Formula & experiment & Theory & Remark & Conduction offset (film less substrate) [eV] \\
\hline
InAs(110) (F$\bar{4}$3m) on CuInTe$_{2}$(110) (I$\bar{4}$2d) & - & r2SCAN+rVV10 with HSE06 band edges & this method missed its lab check & -0.75 \\
GaP(110) (F$\bar{4}$3m) on CuGaSe$_{2}$(110) (I$\bar{4}$2d) & - & HSE06 & this method missed its lab check & 0.61 \\
InAs(110) (F$\bar{4}$3m) on AlSb(110) (F$\bar{4}$3m) & the interface of AlSb with InAs: conduction band offset = 1.35 eV (in size) & r2SCAN+rVV10 & this method missed its lab check & -1.48 \\
Ge(110) (Fd$\bar{3}$m) on ZnSe(110) (F$\bar{4}$3m) & the interface of Ge with ZnSe: conduction band offset = 0.51 eV (in size, average value, amorphous and crystalline Ge, photoemission) & r2SCAN+rVV10 with dielectric-dependent hybrid r2SCAN band edges & this method missed its lab check & -0.39 \\
F-43m GaSb(110) on I-42d CuAlTe2(110) & - & r2SCAN+rVV10 with dielectric-dependent hybrid r2SCAN band edges & this method missed its lab check & -0.95 \\
BeTe(110) (F$\bar{4}$3m) on GaAs(110) (F$\bar{4}$3m) & - & r2SCAN+rVV10 & this method missed its lab check & 0.91 \\
CdS(110) (F$\bar{4}$3m) on CuInSe$_{2}$(110) (I$\bar{4}$2d) & the interface of CdS with CuInSe2: conduction band offset = 0.31 eV (in size, (001) face, CdS on decapped CuInSe2(001), photoemission) & r2SCAN+rVV10 with HSE06 band edges & this method missed its lab check & 0.25 \\
Fd-3m Ge(110) on F-43m CdS(110) & the interface of Ge with CdS: conduction band offset = 0 eV (in size, amorphous Ge on cleaved CdS, photoemission) & HSE06 & this method missed its lab check & 0.44 \\
InP(110) (F$\bar{4}$3m) on InAs(110) (F$\bar{4}$3m) & the interface of InP with InAs: conduction band offset = 0.5 eV (InP's edge is the higher) & r2SCAN+rVV10 & this method missed its lab check & 0.65 \\
Fd-3m Si(110) on F-43m GaP(110) & the interface of Si with GaP: conduction band offset = 0.33 eV (GaP's edge is the higher, (110) face, amorphous or crystalline Si on GaP(110), photoemission) & r2SCAN+rVV10 with dielectric-dependent hybrid r2SCAN band edges & this method missed its lab check & -0.74 \\
F-43m ZnTe(110) on F-43m GaSb(110) & the interface of GaSb with ZnTe: conduction band offset = 1.25 eV (in size, crystalline ZnTe on GaSb(110), photoemission) & r2SCAN+rVV10 with dielectric-dependent hybrid r2SCAN band edges & this method missed its lab check & 0.85 \\